We ran HSE06+D3(BJ) on GeBiTe₂Se (space group C2, #5) (+0.5% biaxial strain in the (001) plane) and found that its volume is 30.1 Å³ per atom.